Simulation summary

We ran r²SCAN+rVV10 on aluminum phosphorus silicon oxide glass (P/(Al+P+Si) = 0.3, Si/(Al+P+Si) = 0.07) (remark: a learned potential made the glass) and found that its minimum thermal conductivity at 300 K (Cahill-Pohl model) is 1.3 W/(m·K), its glass-limit thermal conductivity from Cahill's formula for T ≫ ΘD is 1.6 W/(m·K), its longitudinal sound velocity is 6.96 km s⁻¹ and its shear sound velocity is 3.95 km s⁻¹.

We ran r²SCAN+rVV10 on Te-As glass (22 at.% As, balance Te) (remark: a learned potential made the glass; its conductivities tend to be high) and found that its minimum thermal conductivity at 300 K (Cahill-Pohl model) is 0.23 W/(m·K), its glass-limit thermal conductivity from Cahill's formula for T ≫ ΘD is 0.23 W/(m·K), its longitudinal sound velocity is 2.14 km s⁻¹ and its shear sound velocity is 1.14 km s⁻¹.

We ran r²SCAN+rVV10 on Sn-Ge-O glass (cation ratio Sn:Ge = 80:20) (remark: a learned potential made the glass) and found that its minimum thermal conductivity at 300 K (Cahill-Pohl model) is 0.95 W/(m·K), its glass-limit thermal conductivity from Cahill's formula for T ≫ ΘD is 1.1 W/(m·K), its longitudinal sound velocity is 5.12 km s⁻¹ and its shear sound velocity is 2.63 km s⁻¹.

When Se-Si-Ge glass (36 at.% Si and 8 at.% Ge, balance Se) is calculated with r²SCAN+rVV10 (remark: a learned potential made the glass; its conductivities tend to be high), the minimum thermal conductivity at 300 K (Cahill-Pohl model) is 0.35 W/(m·K), the glass-limit thermal conductivity from Cahill's formula for T ≫ ΘD is 0.35 W/(m·K), the longitudinal sound velocity is 2.81 km s⁻¹ and the shear sound velocity is 1.58 km s⁻¹.

When S-As glass (16 at.% As, balance S) is calculated with r²SCAN+rVV10 (remark: a learned potential made the glass; its conductivities tend to be high), the minimum thermal conductivity at 300 K (Cahill-Pohl model) is 0.29 W/(m·K), the glass-limit thermal conductivity from Cahill's formula for T ≫ ΘD is 0.30 W/(m·K), the longitudinal sound velocity is 2.34 km s⁻¹ and the shear sound velocity is 1.24 km s⁻¹.

When SiMgBaAlON glass (24.6 at.% Si, 6.8 at.% Mg, 4.4 at.% Ba, 4 at.% Al, 48.2 at.% O and 12.1 at.% N) is calculated with r²SCAN+rVV10 (remark: a learned potential made the glass), the minimum thermal conductivity at 300 K (Cahill-Pohl model) is 1.1 W/(m·K), the glass-limit thermal conductivity from Cahill's formula for T ≫ ΘD is 1.3 W/(m·K), the longitudinal sound velocity is 6.00 km s⁻¹ and the shear sound velocity is 3.40 km s⁻¹.

We ran r²SCAN+rVV10 on Al-Y-O glass (cation ratio Al:Y = 85:15) (remark: a learned potential made the glass) and found that its minimum thermal conductivity at 300 K (Cahill-Pohl model) is 1.3 W/(m·K), its glass-limit thermal conductivity from Cahill's formula for T ≫ ΘD is 1.7 W/(m·K), its longitudinal sound velocity is 7.39 km s⁻¹ and its shear sound velocity is 3.98 km s⁻¹.

When tin indium zirconium oxide glass (In/(Sn+In+Zr) = 0.27, Zr/(Sn+In+Zr) = 0.27) is calculated with r²SCAN+rVV10 (remark: a learned potential made the glass), the minimum thermal conductivity at 300 K (Cahill-Pohl model) is 0.98 W/(m·K), the glass-limit thermal conductivity from Cahill's formula for T ≫ ΘD is 1.1 W/(m·K), the longitudinal sound velocity is 5.44 km s⁻¹ and the shear sound velocity is 2.78 km s⁻¹.

When lanthanum niobium tantalum oxide glass (Nb/(La+Nb+Ta) = 0.37, Ta/(La+Nb+Ta) = 0.13) is calculated with r²SCAN+rVV10 (remark: a learned potential made the glass), the minimum thermal conductivity at 300 K (Cahill-Pohl model) is 0.75 W/(m·K), the glass-limit thermal conductivity from Cahill's formula for T ≫ ΘD is 0.81 W/(m·K), the longitudinal sound velocity is 4.37 km s⁻¹ and the shear sound velocity is 2.19 km s⁻¹.

We ran r²SCAN+rVV10 on W-doped In2O3 glass (12 cation % W) (remark: a learned potential made the glass) and found that its minimum thermal conductivity at 300 K (Cahill-Pohl model) is 0.83 W/(m·K), its glass-limit thermal conductivity from Cahill's formula for T ≫ ΘD is 0.91 W/(m·K), its longitudinal sound velocity is 4.57 km s⁻¹ and its shear sound velocity is 2.30 km s⁻¹.

When indium magnesium tungsten oxide glass (Mg/(In+Mg+W) = 0.3, W/(In+Mg+W) = 0.2) is calculated with r²SCAN+rVV10 (remark: a learned potential made the glass), the minimum thermal conductivity at 300 K (Cahill-Pohl model) is 0.85 W/(m·K), the glass-limit thermal conductivity from Cahill's formula for T ≫ ΘD is 0.93 W/(m·K), the longitudinal sound velocity is 4.60 km s⁻¹ and the shear sound velocity is 2.36 km s⁻¹.

We ran r²SCAN+rVV10 on Te-Sb glass (31 at.% Sb, balance Te) (remark: a learned potential made the glass; its conductivities tend to be high) and found that its minimum thermal conductivity at 300 K (Cahill-Pohl model) is 0.23 W/(m·K), its glass-limit thermal conductivity from Cahill's formula for T ≫ ΘD is 0.23 W/(m·K), its longitudinal sound velocity is 2.19 km s⁻¹ and its shear sound velocity is 1.16 km s⁻¹.

We ran r²SCAN+rVV10 on SiTeS glass (atomic ratio Si:Te:S = 25:50:25) (remark: a learned potential made the glass; its conductivities tend to be high) and found that its minimum thermal conductivity at 300 K (Cahill-Pohl model) is 0.24 W/(m·K), its glass-limit thermal conductivity from Cahill's formula for T ≫ ΘD is 0.25 W/(m·K), its longitudinal sound velocity is 2.21 km s⁻¹ and its shear sound velocity is 1.20 km s⁻¹.

When silicon calcium oxide glass (Ca/(Si+Ca) = 0.44) is calculated with r²SCAN+rVV10 (remark: a learned potential made the glass), the minimum thermal conductivity at 300 K (Cahill-Pohl model) is 0.97 W/(m·K), the glass-limit thermal conductivity from Cahill's formula for T ≫ ΘD is 1.1 W/(m·K), the longitudinal sound velocity is 5.59 km s⁻¹ and the shear sound velocity is 3.02 km s⁻¹.

When Se-Sb-S glass (26 at.% Sb and 22 at.% S, balance Se) is calculated with r²SCAN+rVV10 (remark: a learned potential made the glass; its conductivities tend to be high), the minimum thermal conductivity at 300 K (Cahill-Pohl model) is 0.27 W/(m·K), the glass-limit thermal conductivity from Cahill's formula for T ≫ ΘD is 0.27 W/(m·K), the longitudinal sound velocity is 2.24 km s⁻¹ and the shear sound velocity is 1.21 km s⁻¹.

When tantalum gallium barium oxide glass (Ga/(Ta+Ga+Ba) = 0.19, Ba/(Ta+Ga+Ba) = 0.14) is calculated with r²SCAN+rVV10 (remark: a learned potential made the glass), the minimum thermal conductivity at 300 K (Cahill-Pohl model) is 0.73 W/(m·K), the glass-limit thermal conductivity from Cahill's formula for T ≫ ΘD is 0.78 W/(m·K), the longitudinal sound velocity is 3.97 km s⁻¹ and the shear sound velocity is 2.14 km s⁻¹.

We ran r²SCAN+rVV10 on silicon calcium oxide glass (Si0.79Ca0.21O1.79) (remark: a learned potential made the glass) and found that its minimum thermal conductivity at 300 K (Cahill-Pohl model) is 1.0 W/(m·K), its glass-limit thermal conductivity from Cahill's formula for T ≫ ΘD is 1.1 W/(m·K), its longitudinal sound velocity is 5.60 km s⁻¹ and its shear sound velocity is 3.29 km s⁻¹.

When amorphous Sb20Ag15Ge15Se50 is calculated with r²SCAN+rVV10 (remark: a learned potential made the glass; its conductivities tend to be high), the minimum thermal conductivity at 300 K (Cahill-Pohl model) is 0.33 W/(m·K), the glass-limit thermal conductivity from Cahill's formula for T ≫ ΘD is 0.34 W/(m·K), the longitudinal sound velocity is 2.66 km s⁻¹ and the shear sound velocity is 1.37 km s⁻¹.

We ran r²SCAN+rVV10 on niobium gallium silicon oxide glass (Nb0.78Ga0.15Si0.07O2.315) (remark: a learned potential made the glass) and found that its minimum thermal conductivity at 300 K (Cahill-Pohl model) is 0.83 W/(m·K), its glass-limit thermal conductivity from Cahill's formula for T ≫ ΘD is 0.90 W/(m·K), its longitudinal sound velocity is 4.46 km s⁻¹ and its shear sound velocity is 2.59 km s⁻¹.

When tin zinc tungsten oxide glass (Zn/(Sn+Zn+W) = 0.26, W/(Sn+Zn+W) = 0.07) is calculated with r²SCAN+rVV10 (remark: a learned potential made the glass), the minimum thermal conductivity at 300 K (Cahill-Pohl model) is 0.92 W/(m·K), the glass-limit thermal conductivity from Cahill's formula for T ≫ ΘD is 1.0 W/(m·K), the longitudinal sound velocity is 5.05 km s⁻¹ and the shear sound velocity is 2.57 km s⁻¹.

When SiC glass (atomic ratio Si:C = 36:64, mass density 2.043 g cm⁻³) is calculated with r²SCAN+rVV10 (remark: a learned potential made the glass), the minimum thermal conductivity at 300 K (Cahill-Pohl model) is 1.3 W/(m·K), the glass-limit thermal conductivity from Cahill's formula for T ≫ ΘD is 1.8 W/(m·K), the longitudinal sound velocity is 8.79 km s⁻¹ and the shear sound velocity is 5.26 km s⁻¹.

We ran r²SCAN+rVV10 on SiMgON glass (26.1 at.% Si, 17.4 at.% Mg, 30.5 at.% O and 26 at.% N) (remark: a learned potential made the glass) and found that its minimum thermal conductivity at 300 K (Cahill-Pohl model) is 1.4 W/(m·K), its glass-limit thermal conductivity from Cahill's formula for T ≫ ΘD is 1.9 W/(m·K), its longitudinal sound velocity is 8.02 km s⁻¹ and its shear sound velocity is 4.50 km s⁻¹.

We ran r²SCAN+rVV10 on Se-Te-Ge glass (30 at.% Te and 23 at.% Ge, balance Se) (remark: a learned potential made the glass; its conductivities tend to be high) and found that its minimum thermal conductivity at 300 K (Cahill-Pohl model) is 0.24 W/(m·K), its glass-limit thermal conductivity from Cahill's formula for T ≫ ΘD is 0.24 W/(m·K), its longitudinal sound velocity is 2.12 km s⁻¹ and its shear sound velocity is 1.14 km s⁻¹.

We ran r²SCAN+rVV10 on indium silicon tin magnesium oxide glass (Si/(In+Si+Sn+Mg) = 0.24, Sn/(In+Si+Sn+Mg) = 0.23, Mg/(In+Si+Sn+Mg) = 0.12) (remark: a learned potential made the glass) and found that its minimum thermal conductivity at 300 K (Cahill-Pohl model) is 0.92 W/(m·K), its glass-limit thermal conductivity from Cahill's formula for T ≫ ΘD is 1.0 W/(m·K), its longitudinal sound velocity is 4.97 km s⁻¹ and its shear sound velocity is 2.58 km s⁻¹.

We ran r²SCAN+rVV10 on amorphous Ta60Nb30Y10 oxide (remark: a learned potential made the glass) and found that its minimum thermal conductivity at 300 K (Cahill-Pohl model) is 0.74 W/(m·K), its glass-limit thermal conductivity from Cahill's formula for T ≫ ΘD is 0.79 W/(m·K), its longitudinal sound velocity is 3.99 km s⁻¹ and its shear sound velocity is 2.17 km s⁻¹.

When amorphous As26Se41S33 is calculated with r²SCAN+rVV10 (remark: a learned potential made the glass; its conductivities tend to be high), the minimum thermal conductivity at 300 K (Cahill-Pohl model) is 0.28 W/(m·K), the glass-limit thermal conductivity from Cahill's formula for T ≫ ΘD is 0.28 W/(m·K), the longitudinal sound velocity is 2.27 km s⁻¹ and the shear sound velocity is 1.22 km s⁻¹.

When tantalum hafnium oxide glass (Ta0.89Hf0.11O2.445) is calculated with r²SCAN+rVV10 (remark: a learned potential made the glass), the minimum thermal conductivity at 300 K (Cahill-Pohl model) is 0.73 W/(m·K), the glass-limit thermal conductivity from Cahill's formula for T ≫ ΘD is 0.78 W/(m·K), the longitudinal sound velocity is 3.88 km s⁻¹ and the shear sound velocity is 2.14 km s⁻¹.

When As-Se-Ge glass (34 at.% Se and 22 at.% Ge, balance As) is calculated with r²SCAN+rVV10 (remark: a learned potential made the glass; its conductivities tend to be high), the minimum thermal conductivity at 300 K (Cahill-Pohl model) is 0.33 W/(m·K), the glass-limit thermal conductivity from Cahill's formula for T ≫ ΘD is 0.34 W/(m·K), the longitudinal sound velocity is 2.62 km s⁻¹ and the shear sound velocity is 1.47 km s⁻¹.

We ran r²SCAN+rVV10 on Se-Sb-Ge glass (26 at.% Sb and 20 at.% Ge, balance Se) (remark: a learned potential made the glass; its conductivities tend to be high) and found that its minimum thermal conductivity at 300 K (Cahill-Pohl model) is 0.29 W/(m·K), its glass-limit thermal conductivity from Cahill's formula for T ≫ ΘD is 0.29 W/(m·K), its longitudinal sound velocity is 2.38 km s⁻¹ and its shear sound velocity is 1.31 km s⁻¹.

When silicon calcium boron oxide glass (Si0.84Ca0.09B0.07O1.875) is calculated with r²SCAN+rVV10 (remark: a learned potential made the glass), the minimum thermal conductivity at 300 K (Cahill-Pohl model) is 1.0 W/(m·K), the glass-limit thermal conductivity from Cahill's formula for T ≫ ΘD is 1.1 W/(m·K), the longitudinal sound velocity is 5.51 km s⁻¹ and the shear sound velocity is 3.30 km s⁻¹.

We ran r²SCAN+rVV10 on amorphous As19Se47Te34 (remark: a learned potential made the glass; its conductivities tend to be high) and found that its minimum thermal conductivity at 300 K (Cahill-Pohl model) is 0.24 W/(m·K), its glass-limit thermal conductivity from Cahill's formula for T ≫ ΘD is 0.24 W/(m·K), its longitudinal sound velocity is 2.08 km s⁻¹ and its shear sound velocity is 1.11 km s⁻¹.

When amorphous Si44Se56 is calculated with r²SCAN+rVV10 (remark: a learned potential made the glass; its conductivities tend to be high), the minimum thermal conductivity at 300 K (Cahill-Pohl model) is 0.36 W/(m·K), the glass-limit thermal conductivity from Cahill's formula for T ≫ ΘD is 0.37 W/(m·K), the longitudinal sound velocity is 2.97 km s⁻¹ and the shear sound velocity is 1.70 km s⁻¹.